DFT results

According to r²SCAN+rVV10, Sc,W co-doped antipolar orthorhombic Pbca ZrO2 with 6.25% Sc and 3.12% W on the cation sites (no applied stress, one SQS realization with cell contents Zr29Sc2WO64) has a mean q_B(Sc) of 2.14 e, a mean q_B(Zr) of 2.69 e, a mean q_B(W) of 3.14 e and a mean q_B(O) of -1.33 e. At the r²SCAN+rVV10 level, t-ZrO2:Sc (P42/nmc) with 12.5% Sc on the cation sublattice and 3.12% charge-compensating V_O on the O sublattice (-2% biaxial strain relative to the polar phase's (111) plane, lowest-energy orientation for this phase, one Zr28Sc4O62 SQS cell) shows a mean q_B(Sc) of 2.12 e, a mean q_B(Zr) of 2.69 e and a mean q_B(O) of -1.35 e.